Simulation summary

amorphous Zr0.6W0.4Ox
functional: r²SCAN+rVV10
remark: a learned potential made the glass
Cahill minimum lattice thermal conductivity at 300 K: 0.80 W/mK
high-temperature limit of the Cahill-Pohl minimum thermal conductivity: 0.87 W/mK
vL: 4.35 km/s
shear-wave velocity VS: 2.32 km/s

amorphous Hf0.52Si0.26La0.22Ox
functional: r²SCAN+rVV10
remark: a learned potential made the glass
Cahill minimum lattice thermal conductivity at 300 K: 0.85 W/mK
high-temperature limit of the Cahill-Pohl minimum thermal conductivity: 0.93 W/mK
vL: 4.62 km/s
shear-wave velocity VS: 2.39 km/s